r²SCAN on HSE06 geometries gives a Cu–In defect pair (Cu_i–In_Hf) in m-hafnium oxide (charge +1, spin 1/2, about C1 symmetry, nucleus: Cu with 4 O at 1.90 to 1.93 Å, 1 In at 2.51 Å and 1 Hf at 2.58 Å, part of the defect and with the most spin) (remark: transition-metal guests' couplings missed their lab check; much of the isotropic part may be the PAW potential's error; the orbital term is left out, and may be large) an isotropic hyperfine coupling constant a_iso for ⁶³Cu of -344 MHz.

PBEsol on HSE06 geometries predicts that a Cu–N defect pair (Cu_i–N_O) in α-alumina [R-3c] (charge +1, spin 1/2, about C1 symmetry, nucleus: Cu with 1 N at 1.90 Å, 5 O at 1.96 to 2.05 Å and 2 Al at 2.22 to 2.25 Å, part of the defect and with the most spin) (remark: transition-metal guests' couplings missed their lab check; much of the isotropic part may be the PAW potential's error; the orbital term is left out, and may be large) has an isotropic hyperfine coupling constant a_iso for ⁶³Cu of 41.5 MHz.

HSE06 hybrid DFT gives Ge on Si's site next to interstitial Cu in α-quartz SiO2 [P3221] (charge +2, spin 1/2, about C1 symmetry, nucleus: Cu with 4 O at 1.88 to 2.24 Å, part of the defect and with the most spin) (remark: transition-metal guests' couplings missed their lab check; much of the isotropic part may be the PAW potential's error; the orbital term is left out, and may be large) an isotropic hyperfine coupling constant a_iso for ⁶³Cu of 90.6 MHz.

DD-PBE0 on HSE06 geometries gives a Cu-for-Mg substitution (CuMg) in B1 magnesium oxide (charge 0, spin 1/2, about D4h symmetry, nucleus: Cu with 6 O at 2.03 to 2.16 Å, part of the defect and with the most spin) (remark: transition-metal guests' couplings missed their lab check; much of the isotropic part may be the PAW potential's error; the orbital term is left out, and may be large) an isotropic hyperfine coupling constant a_iso for ⁶³Cu of -247 MHz.

PBEsol on HSE06 geometries gives a S–Cu defect pair (SO–CuZn) in wurtzite zinc oxide (charge +2, spin 1/2, about C1 symmetry, nucleus: Cu with 2 O at 1.82 Å, 1 S at 2.18 Å and 2 Zn at 2.59 to 2.72 Å, part of the defect and with the most spin) (remark: transition-metal guests' couplings missed their lab check; much of the isotropic part may be the PAW potential's error; the orbital term is left out, and may be large) an isotropic hyperfine coupling constant a_iso for ⁶³Cu of 19.9 MHz.